DFT results

RPBE gives NH$_2$ adsorbed on the clean Nb(110) surface (associative (non-dissociative) adsorption at 0.81 nm⁻²) a closest bonding distance of adsorbate N to surface Nb of 2.27 Å.